Calculations on V(As)^0 in monoclinic Sb3AsTe3 in C2/m, no. 12 (42-atom supercell, elemental reference states) with MACE-MPA-0 (machine-learned potential) (remark: doubtful: it includes the strain energy of another functional's geometry) yield an E_form of 0.88 eV.
Calculations on monoclinic Ba2SrMg2As4 in C2/m, no. 12 with DFT-r2SCAN (remark: doubtful: the gap is so narrow that the bands may be crossed or inverted) yield a calculated band-gap energy of 0.13 eV.
Calculations on brownmillerite Sr2In2O5 in Ima2, no. 46 with HISS yield a calculated max. energy gap near EF of 3.022 eV and a calculated energy separation between the highest filled and lowest empty states of 3.022 eV.
Calculations on Sn substituting for Ge in Cu2GeTe3 in Cm (1 in 5) with DFT-r2SCAN yield an electronic DOS in a window of about ±0.4 eV centered on the Fermi energy of 0.192 states/eV per atom.
Calculations on orthorhombic Sc2CoAs in Amm2, no. 38 with DFT-r2SCAN yield an a of 3.885 Å, a cell length b of 3.595 Å, a lattice constant c of 9.921 Å, a calculated density of 5.364 g/cm³, an average nearest-neighbor distance of 2.594 Å and a shortest interatomic distance d_min of 2.486 Å.
Calculations on Ti(Ta) in tetragonal Ta2Ir2Au in P4/mbm, no. 127 (8.33% Ti doping) with r2SCAN+SOC yield an electronic DOS in a window of about ±0.4 eV centered on the Fermi energy of 0.542 states/eV per atom.
Calculations on O(i)^0 in tetragonal NaBa4CuC2O10 in I-42m, no. 121 (36-atom supercell) with DFT-HSE06 yield a largest atomic shift in the host crystal of 0.853 Å.
With DFT-r2SCAN, we obtain for Zr(Sc) (site 2 of 2) in tetragonal MgSc4Ag5 in P4/mmm, no. 123 (sublattice concentration 1/16) an electronic DOS in a window of about ±0.4 eV centered on the Fermi energy of 0.779 states/eV per atom.
With DFT-HSE06, we obtain for Ge substituting for Al in WAlO4 in C2/m (1 in 6) an a of 9.130 Å, a cell length b of 5.693 Å, a lattice constant c of 4.571 Å, a ⟨dNN⟩ (dopant site, 6-fold coordination) of 1.889 Å and a volumetric strain based on volume per atom of 0.534 %.
Calculations on hexagonal ordered Ba0.5Ca0.5S(11-20) in P6_3/mmc, no. 194 (film thickness 10.4 Å) with DFT-HSE06 yield an average nearest-neighbor distance of 2.824 Å, a vertical distance between the film's topmost and bottommost nuclei of 8.748 Å and a shortest interatomic distance d_min of 2.711 Å.
Calculations on orthorhombic BaSr3Ir8Cu2Sb6 in Fmm2, no. 42 with DFT-r2SCAN yield an atomic volume of 21.2 A^3/atom.
Calculations on monoclinic Ag2Cu3F8 in C2/m, no. 12 with DFT-HSE06 yield a net spin moment of 0.23 Bohr magnetons per atom.